1. hydroxylated monoclinic HfO2(-111), with 2.3 terminal OH and 2.3 bridging OH per nm², reaction O-H* + MoF6 → O-MoF5* + HF (with that O pulled off the surface), 1.31 nm² cell: optB88-vdW//r²SCAN+rVV10 (remark: r2SCAN+rVV10 missed its lab check on barriers; a lower path may exist) ΔETS (vs. separated reactants) -1.53 eV
2. bare TiN(100), reaction [C2H6N]* + Ru(cymene)(chd) → [C2H6N]Ru(cymene)* + chd (Ru(cymene)(chd) = (1,3-cyclohexadiene)(p-cymene)ruthenium) at a full inhibitor layer of bis(dimethylamino)dimethylsilane (bound by SiMe2(NMe2)2 → SiC4H12N* + C2H6N*; 1.1 per nm²), less one molecule per cell,, 1.78 nm² cell: optB88-vdW//r²SCAN+rVV10 (remark: not checked against measurements; from a constrained structure, not a true saddle; its electronic state is in doubt) ΔETS (vs. separated reactants) 2.45 eV, activation energy from the adsorbed state 3.94 eV